DFT results

Formula  Symmetry  Theory  Calculated minimum direct energy gap [eV]
tetragonal scheelite BiVO4  I41/a  DSH  4.120